{"formula": "BH₃* + F* → BH₂* + HF* over Mo(321) at an F precoverage of 10.8 per nm²", "case": "in-plane cell area 1.11 nm²", "xc": "r2SCAN+rVV10//rev-vdW-DF2", "remark": "the same calculation in rev-vdW-DF2 missed its lab check on clean surfaces' barriers; the layer rearranges into a higher form than its reference, and a lower one may exist", "Ea relative to separately adsorbed reactants [eV]": 1.30}
{"formula": "reaction Rh(EtCp)(cod)* + O* → Rh(cyclo[CCH2CH2CHCHCH2CH2CH])(EtCp)* + OH* on Rh(211) precovered with 7.9 O per nm²", "case": "1.78 nm² cell, cod: 1,5-cyclooctadiene", "xc": "rev-vdW-DF2", "remark": "this method missed its lab check on clean surfaces' barriers; the layer rearranges into a higher form than its reference, and a lower one may exist; the barrier may be too high, as the path starts above the reactants' lowest state; the surface itself rearranges", "Ea relative to separately adsorbed reactants [eV]": 1.71}
{"formula": "RuO₃(OH)* + H* → RuO₃* + H₂O* on RuAl(110) (Al/Ru termination)", "xc": "optB88-vdW//rev-vdW-DF2", "remark": "the same calculation in rev-vdW-DF2 missed its lab check; the saddle is only one stage's, and another may be higher; DFT didn't follow the whole path", "Ea relative to separately adsorbed reactants [eV]": 1.43}
{"formula": "reaction Al(CH3CH(CH2)CH3)2* + Ni(tmeda)Cl2* → Al(CH3CH(CH2)CH3)2Cl* + Ni(tmeda)Cl* on Al/Ni-terminated NiAl(110)", "case": "tmeda: tetramethylethylenediamine", "xc": "RPBE//rev-vdW-DF2", "remark": "the path may rise further; only an estimate, as no saddle converged; further bonds break past the saddle", "Ea relative to separately adsorbed reactants [eV]": 0.67}